Calculated properties

Formula & Space group & Theory & λ at the reflectance dip [nm] & Reflectance at the local minimum of the reflection spectrum [%] \\
\hline
K4PdO4 & I4/m & r2SCAN meta-GGA & 530 & 2 \\